First-principles data

With GGA-PBEsol, we obtain for TiPtCoAl (F-43m) (remark: not the ground state) an electronic density of states near the Fermi level (within about 0.2 eV) of 0.784 states/eV per atom, a Fermi-surface average of vF of 2.207 10⁵ m/s, a spin polarization near the Fermi level of -11.79 %, an elastic modulus C11 of 188.0 GPa, an elastic modulus C12 of 195.4 GPa and an elastic modulus C44 of 107.1 GPa.
With BLYP, we obtain for MoNW (C2/m, no. 12) an electronic density of states near the Fermi level (within about 0.2 eV) of 0.548 states/eV per atom.
With LDA, we obtain for CGe2Si (Pmm2, no. 25) (+3% (001) biaxial strain, out-of-plane dimension fixed) an electronic density of states near the Fermi level (within about 0.2 eV) of 0.230 states/eV per atom and a Fermi-surface average of vF of 8.465 10⁵ m/s.
Calculations on CNTaW (P-6m2, no. 187) with MS1 yield an electronic density of states near the Fermi level (within about 0.2 eV) of 0.162 states/eV per atom.
Calculations on InPd2 (Fd-3m, no. 227) with OFR2 yield an electronic density of states near the Fermi level (within about 0.2 eV) of 0.713 states/eV per atom.
Calculations on Ir5RhSi4 (C2/m, no. 12) (+3.6% (001) biaxial strain, out-of-plane dimension fixed) with GGA-PBEsol yield an electronic density of states near the Fermi level (within about 0.2 eV) of 0.247 states/eV per atom, an E_strained − E_unstrained of 63.42 meV/atom and a mean in-plane stress (negative in compression) of 18.43 GPa.
With vdW-DF-cx, we obtain for CdSb2 (I4122, no. 98) an electronic density of states near the Fermi level (within about 0.2 eV) of 0.098 states/eV per atom.
Calculations on ordered In0.75Al0.25P0.25Sb0.75 (P3m1, no. 156) with revTPSS yield an electronic density of states near the Fermi level (within about 0.2 eV) of 0.048 states/eV per atom.
With HSE06, we obtain for ZnPtAl5 (P4/mmm) (remark: doubtful: the k-mesh, or the interpolation on it, may be too coarse) an electronic density of states near the Fermi level (within about 0.2 eV) of 0.373 states/eV per atom.
With SG4, we obtain for ordered Mg0.5Cd0.5Cu (Fm-3m, no. 225) an electronic density of states near the Fermi level (within about 0.2 eV) of 0.275 states/eV per atom and a Fermi-surface average of vF of 12.26 10⁵ m/s.
Calculations on CuLa2PdZn4 (Amm2, no. 38) with vdW-DF-cx yield an electronic density of states near the Fermi level (within about 0.2 eV) of 0.460 states/eV per atom.
With GGA-PBEsol, we obtain for Sc2TiZn3 (Cmmm) an electronic density of states near the Fermi level (within about 0.2 eV) of 1.004 states/eV per atom, a spin polarization near the Fermi level of -2.23 %, an arithmetic mean of the Voigt and Reuss shear moduli of 47.58 GPa, an isotropic Young's modulus in the Voigt–Reuss–Hill (VRH) scheme of 122.3 GPa, a maximum local spin moment of 0.132 μ_B and a Poisson's ratio from the Hill-averaged bulk and shear moduli of 0.286.
Calculations on Ag2Au3 (C2/m, no. 12) (external pressure of 4 GPa) with GGA-PBEsol yield an electronic density of states near the Fermi level (within about 0.2 eV) of 0.262 states/eV per atom.
Calculations on FeCo2NiN (P4/mmm) with PBEsol+SOC yield an electronic density of states near the Fermi level (within about 0.2 eV) of 1.042 states/eV per atom, a maximum local spin moment of 2.498 μ_B and a maximum absolute local orbital moment of 0.063 μ_B.
With HSE12, we obtain for Al4PtRh3 (Pmmm, no. 47) an electronic density of states near the Fermi level (within about 0.2 eV) of 0.161 states/eV per atom.
Calculations on AgCuPt2 (P4mm, no. 99) with rev-vdW-DF2 yield an electronic density of states near the Fermi level (within about 0.2 eV) of 0.882 states/eV per atom and a Fermi-surface average of vF of 3.950 10⁵ m/s.
With LDA, we obtain for Al2AsB2P3 (P3m1, no. 156) ([0001], [11-20] shear strain component = +3%) an electronic density of states near the Fermi level (within about 0.2 eV) of 0.078 states/eV per atom, an E_strained − E_unstrained of 1.945 meV/atom and a shear stress τ of 1.304 GPa.
Calculations on Hf3Se4Te2 (P-3m1, no. 164) with SCAN+rVV10 yield an electronic density of states near the Fermi level (within about 0.2 eV) of 0.161 states/eV per atom.
With GGA-PBEsol, we obtain for GeLiSb (P63mc, no. 186) an electronic density of states near the Fermi level (within about 0.2 eV) of 0.181 states/eV per atom, an arithmetic mean of the Voigt and Reuss shear moduli of 15.13 GPa, an isotropic Young's modulus in the Voigt–Reuss–Hill (VRH) scheme of 38.50 GPa, an elastic modulus C11 of 73.46 GPa, an elastic modulus C12 of 27.26 GPa and an elastic modulus C13 of 21.04 GPa.
Calculations on InTi5 (P-62m, no. 189) with r²SCAN yield an electronic density of states near the Fermi level (within about 0.2 eV) of 0.820 states/eV per atom.
Calculations on Ti2RhN (R-3m) with HISS yield an electronic density of states near the Fermi level (within about 0.2 eV) of 0.481 states/eV per atom and a Fermi-surface average of vF of 4.547 10⁵ m/s.
Calculations on HfInScZn (P4mm, no. 99) with r2SCAN+rVV10 yield an electronic density of states near the Fermi level (within about 0.2 eV) of 0.645 states/eV per atom and a Fermi-surface average of vF of 2.621 10⁵ m/s.
With HSEsol, we obtain for Cu5Mg (P-62m, no. 189) an electronic density of states near the Fermi level (within about 0.2 eV) of 0.241 states/eV per atom.
With LAK, we obtain for SnTe (P3m1, no. 156) an electronic density of states near the Fermi level (within about 0.2 eV) of 0.098 states/eV per atom.
Calculations on YScAg4 (Cmmm) with GGA-PBEsol yield an electronic density of states near the Fermi level (within about 0.2 eV) of 0.409 states/eV per atom, an arithmetic mean of the Voigt and Reuss shear moduli of 39.50 GPa, an isotropic Young's modulus in the Voigt–Reuss–Hill (VRH) scheme of 104.2 GPa, a polarization-averaged intraband plasma energy of 4.043 eV, a ⟨ρλ⟩ (orientational average) of 18.09 10⁻¹⁶ Ω m² and a Poisson's ratio from the Hill-averaged bulk and shear moduli of 0.319.
Calculations on CaF2-type CoSi2 ([110], [001] shear strain component = +2.25%) with GGA-PBEsol yield an electronic density of states near the Fermi level (within about 0.2 eV) of 0.345 states/eV per atom, a Fermi-surface average of vF of 7.383 10⁵ m/s, an E_strained − E_unstrained of 2.054 meV/atom and a shear stress τ of 2.262 GPa.
With rev-vdW-DF2, we obtain for Pd3Sc2Ti (Cmmm, no. 65) an electronic density of states near the Fermi level (within about 0.2 eV) of 0.867 states/eV per atom.
With rVV10, we obtain for Li3Tl (Fm-3m, no. 225) (external pressure of 4.5 GPa) an electronic density of states near the Fermi level (within about 0.2 eV) of 0.357 states/eV per atom and a Fermi-surface average of vF of 9.001 10⁵ m/s.
With MVS, we obtain for GeSbTe3 (P21/m, no. 11) (external pressure of 1 GPa) (remark: doubtful) an electronic density of states near the Fermi level (within about 0.2 eV) of 0.469 states/eV per atom.
With r2SCAN+SOC, we obtain for NbVRuC (P-6m2) an electronic density of states near the Fermi level (within about 0.2 eV) of 0.673 states/eV per atom.
With r²SCAN, we obtain for CHfSTa (P-6m2, no. 187) an electronic density of states near the Fermi level (within about 0.2 eV) of 0.309 states/eV per atom.
With GGA-PBEsol, we obtain for Ba2F2OSe2Ta2 (I4/mmm, no. 139) an electronic density of states near the Fermi level (within about 0.2 eV) of 0.400 states/eV per atom, an arithmetic mean of the Voigt and Reuss shear moduli of 43.88 GPa, an isotropic Young's modulus in the Voigt–Reuss–Hill (VRH) scheme of 112.3 GPa, an elastic modulus C11 of 216.3 GPa, an elastic modulus C12 of 63.01 GPa and an elastic modulus C13 of 45.08 GPa.